Within LDA (VWN)+SOC, 1T-TaS2 (P-3m1) (-1.2% biaxial strain in the (0001) plane) is found to have an electronic DOS in a window of about ±0.2 eV centered on the Fermi energy of 0.492 states/eV per atom and a ⟨vF⟩ of 5.291 10⁵ m/s.

Y2InS (R-3m) (on the lattice of Sc2InS) was studied in r2SCAN, where its electronic DOS in a window of about ±0.2 eV centered on the Fermi energy equals 0.430 states/eV per atom, its free-carrier plasma energy averaged over all directions equals 4.217 eV, its unscreened plasma energy in the basal plane equals 4.381 eV, its unscreened plasma frequency along c equals 3.869 eV, its mean ρ0 × λ over crystal directions equals 16.60 10⁻¹⁶ Ω m² and its ρλ figure of merit for basal-plane transport equals 15.90 10⁻¹⁶ Ω m².